{"formula": "B2 Cs2 Hf1 O9 W1", "sg": "C2221, No. 20", "xc": "DFT (r2SCAN)", "cell volume per atom [Å3/atom]": 18.5}